DFT results

Mg-Ti-Pd compound Mg3TiPd4 (space group P4/mmm)
functional: r²SCAN
Ti 3d projected DOS at the Fermi level (states/eV per Ti atom): 1.67
Pd 4d projected DOS at the Fermi level (states/eV per Pd atom): 0.26

Ca-Zn-Al compound Ca8Zn2Al (space group Immm)
functional: r²SCAN
Ca 3d projected DOS at the Fermi level (states/eV per Ca atom): 0.60
Zn 3d projected DOS at the Fermi level (states/eV per Zn atom): 0.005
Al 3p projected DOS at the Fermi level (states/eV per Al atom): 0.63